Simulation summary

ClI2Ir in C2/m
functional: r2SCAN
electronic permittivity: 5.82